Calculated properties

compound  space group  case  method  remark  result  lab value
Zn₂Ga₂O₅  Cmcm, #63  -  r2SCAN meta-GGA  -  density 5.81 g/cm³; cohesive energy 4.36 eV/atom  -
La4MgNi  F-43m  -  DFT (PBEsol)  -  net moment 0.0 μB/atom  -
Rh2O3(II)-type Al₂O₃  -  -  r2SCAN meta-GGA  -  density 4.07 g/cm³; energy above competing phases 101 meV/atom; cohesive energy 6.35 eV/atom  Al2O3 (phase not stated): density 4 g/cm³ (fiber), cohesive energy 6.378 eV per atom (298 K, atomisation enthalpy at 25 C, from thermochemical cycle)
BaMg2N2  P-3m1  -  DD-r2SCANH with spin-orbit coupling  -  excess of the least direct gap over the band gap by DD-r2SCANH 0.33 eV  -
Zn₂AsBr(211) surface  I-42d, #122  -  r2SCAN+rVV10  -  surface energy 0.5 J/m2  -
NpZr₂C₂N  P4/nmm, #129  -  DFT (PBEsol)  -  calculated band gap 0.0 eV  -
SrCu₂Si  Cmcm, #63  -  r2SCAN meta-GGA  -  density 5.30 g/cm³; energy above competing phases 81 meV/atom; cohesive energy 3.80 eV/atom; states at Fermi level 0.46 per eV per atom  -
Ru22H3  P21/m  -  r2SCAN meta-GGA  -  density 11.96 g/cm³; energy above competing phases 71 meV/atom; cohesive energy 5.74 eV/atom; states at Fermi level 0.75 per eV per atom  -
CdIn2GeP4  I-4  -  r2SCAN+rVV10  -  energy of formation -0.2 eV/atom  -
ordered BiSbTe₀.₅Se₂.₅  P2/m, #10  -  HSE06 hybrid DFT  -  calculated band gap 0.7 eV  -
CeUSb2  R-3m  -  r2SCAN meta-GGA  -  mean energy of a set of vacancies 2.66 eV  -
Os₂Be₂SiPH  P1, #1  -  r2SCAN meta-GGA  -  volume 10 Å³/atom  -
LuPaO₄  R-3m, #166  -  HSE06 hybrid DFT  -  calculated band gap 5.0 eV  -
Ir₈Pd₃Hg₄Ga₃Al₆  Pmm2, #25  -  r2SCAN meta-GGA  -  density 13.82 g/cm³; cohesive energy 4.89 eV/atom; states at Fermi level 0.24 per eV per atom  -
RuB2  P63/mmc  (10-10) surface, slab: large  r2SCAN meta-GGA  -  adsorption energy of H2O by r2SCAN -0.80 eV; adsorption energy of NH3 by r2SCAN -1.53 eV; adsorption energy of H2O less that of NH3 by r2SCAN 0.72 eV  -
Ge2ClF3  P212121  -  r2SCAN+rVV10  -  energy above competing phases 27 meV/atom  -
Co₄Ge₃As(011) surface  Pm, #6  slab: large  r2SCAN meta-GGA  -  adsorption energy of H by r2SCAN -0.41 eV; adsorption energy of S by r2SCAN -1.22 eV; adsorption energy of H less that of S by r2SCAN 0.81 eV  -
Ca₂Cu₆Pt₇AuO₂₄  P-1, #2  -  r2SCAN+U  -  energy of formation -1.0 eV/atom  -
ordered Sr₀.₂₅Ca₀.₇₅Lu₂O₄  P-4m2, #115  -  r2SCAN meta-GGA  -  energy of formation -3.6 eV/atom  -
Hf7N7Te3  P-6m2  -  DFT (PBEsol)  -  energy of formation -1.5 eV/atom  -
Bi₂SiO₅  Cmc2₁, #36  -  r2SCAN meta-GGA  -  calculated band gap 3.3 eV  -
Sc₂Te₂Se  Imm2, #44  -  r2SCAN meta-GGA  -  electronic permittivity by r2SCAN 11.09  -
TlBaBiTeO₆  F-43m, #216  -  r2SCAN meta-GGA  -  net moment 0.0 μB/atom  -
CaMn₂As₂(20-21) surface  P-3m1, #164  -  r2SCAN meta-GGA  -  surface energy 0.9 J/m2  -
Ta₃₆AuSi₁₇C₁₈  P-6m2, #187  -  r2SCAN meta-GGA  -  shear modulus 116 GPa; Young's modulus 299 GPa  -
Mg22SnTe24  Pmm2  (100) surface  r2SCAN meta-GGA  may be polar  surface energy 0.4 J/m2  -
NaZn₃GaSe₅  P2₁2₁2₁, #19  -  r2SCAN+rVV10  -  energy of formation -0.9 eV/atom  -
KAs  P212121  (100) surface  r2SCAN+rVV10  -  surface energy 0.3 J/m2  -
RbLaSi₂Te₂O₁₂  P-3, #147  -  r2SCAN+rVV10  -  net moment 0.0 μB/atom  -
Rh2ZnGe  Fm-3m  -  the RPA on the rivals' mixture (on r2SCAN's orbitals)  -  energy above the rivals' mixture by the RPA 32 meV per atom  -
Mg₂Nb₂O₇(010) surface  C2/m, #12  -  r2SCAN meta-GGA  -  surface energy 0.8 J/m2  -
IrS₂  P-1, #2  -  r2SCAN meta-GGA  -  shear modulus 35 GPa; Young's modulus 86 GPa  -